DFT results

Pr3Sn5 (Cmcm) / r2SCAN meta-GGA / electron occupation of the 5d subshell per praseodymium atom: 2.3 / centroid of the occupied Pr 5d PDOS (EF = 0): -2.30 eV / electron occupation of the 5s subshell per tin atom: 1.4 / centroid of the occupied Sn 5s PDOS (EF = 0): -7.55 eV / electron occupation of the 5p subshell per tin atom: 2.6 / centroid of the occupied Sn 5p PDOS (EF = 0): -2.82 eV